| Compound | System | Functional | Remark | Result |
|---|---|---|---|---|
| Zr-on-Al substitutional defect near the amorphous ZrO2/amorphous Al2O3 heterointerface | interface 1, depth 0.8 Å into a-Al2O3, 5 oxygen neighbors | HSE06 | one site in one model; this method missed its lab check | isotropic Zr-91 hyperfine coupling of the atom with the most spin (charge state 0) -247.1 MHz |
| complex of one oxygen vacancy and 2 hydrogen atoms near the interface of orthorhombic-phase Hf0.5Zr0.5O2(100) on amorphous SiO2 | at a depth of 5.9 Å in orthorhombic Hf0.5Zr0.5O2, measured from interface 1 | HSE06 | one site in one model; this method missed its lab check | isotropic Zr-91 hyperfine coupling of the atom with the most spin (charge state -1) 25.1 MHz |